First-principles data

Na6PbO5 in I4mm | DFT-r2SCAN | cV(298 K): 0.609 kJ/(kg K)